Calculated properties

Calculations on CdCs2Se4Sn (C2/c, no. 15) (temperature: 300) with Boltzmann equation in r2SCAN+rVV10 yield an average lattice thermal conductivity at 300 K from the Boltzmann transport equation with r2SCAN of 0.30 W m⁻¹ K⁻¹, a lowest directional κ_L at 300 K (r2SCAN, phonon BTE) of 0.23 W m⁻¹ K⁻¹, a κ_L anisotropy (max/min) at 300 K from the r²SCAN phonon BTE of 1.48, a mean relative phonon linewidth at 300 K (dispersion-corrected r2SCAN) of 6.8 % and a coherence fraction κ_C/(κ_P + κ_C) at 300 K in vdW-corrected r2SCAN of 45 %.
With r2SCAN meta-GGA, we obtain for Li18ZnNi3Mn4(CO3)8F18 (P-1) a mass density of 3.46 g/cc and a decomposition energy ΔE_d (compound minus competing phases) of 37 meV atom⁻¹.
Calculations on AuCo4Cu3O8 (P-6m2, no. 187) (temperature: 300) with r2SCAN+U yield a largest eigenvalue of κ_lat (r2SCAN+U, phonon BTE, T = 300 K) of 88.98 W m⁻¹ K⁻¹, an orientation-averaged κ_ph at 300 K with all elements monoisotopic (Boltzmann transport, r2SCAN with a Hubbard U correction) of 74.76 W m⁻¹ K⁻¹, a relative weight of four-phonon processes in the scattering of heat-conducting phonons at 300 K (r2SCAN+U Boltzmann transport) of 6.4 %, a thermal-conductivity-weighted median phonon mean free path Λ_50 at 300 K (Boltzmann transport, r2SCAN with Hubbard U) of 89.7 nm, a lattice thermal conductivity along the a axis at 300 K from the Boltzmann transport equation with r2SCAN+U of 88.98 W m⁻¹ K⁻¹ and a κ_lat,b (300 K, BTE, r²SCAN+U) of 88.98 W m⁻¹ K⁻¹.
Calculations on Ga19P7Se13 (Cm, no. 8) with r2SCAN+rVV10 yield a formation energy per atom of -0.59 eV atom⁻¹.
Calculations on Li2Ti4C5 (P-3m1) with DFT (PBEsol) yield a rigidity modulus of 87 GPa and a Young modulus of 215 GPa.
With r2SCAN+rVV10, we obtain for the Ag3F10NO(21-1) surface (P1, no. 1) a surface energy per unit area of 0.26 J/m².
With DFT (PBEsol), we obtain for the (100) surface of La5Ge3N (P4/ncc) a WF of 2.24 eV.
With HSE06 hybrid DFT, we obtain for Gd8O48Sc8TeW7 (P1, no. 1) a calculated bandgap energy of 4.82 eV.
With DFT (PBEsol), we obtain for BeMn3Si4 (P4/mmm, no. 123) a B_0 of 211 GPa.
Calculations on PbVO3 (Imma) with r2SCAN+U yield a B_0 of 44 GPa.
With r2SCAN meta-GGA, we obtain for MgO6Pt3 (Cmmm, no. 65) (temperature: 300) a lattice thermal conductivity along the most conductive direction at 300 K (BTE, r2SCAN) of 39.55 W m⁻¹ K⁻¹, an isotropic average of the lattice thermal conductivity tensor at 300 K without isotopic disorder (phonon Boltzmann equation, r2SCAN meta-GGA) of 31.50 W m⁻¹ K⁻¹, a four-phonon scattering fraction for heat-carrying modes at 300 K from the Boltzmann transport equation with r2SCAN of 7.0 %, a phonon mean free path at which the normalized cumulative κ_L reaches 0.5 (BTE with r2SCAN, T = 300 K) of 111.3 nm, a lattice thermal conductivity along the a axis at 300 K from the Boltzmann transport equation with r2SCAN of 30.65 W m⁻¹ K⁻¹ and a r2SCAN lattice thermal conductivity κ_L in the b direction at 300 K from the phonon Boltzmann equation of 23.05 W m⁻¹ K⁻¹.
Calculations on TaO(PO4) (Imm2) with r2SCAN meta-GGA yield a net spin moment of 0.00 μB per atom.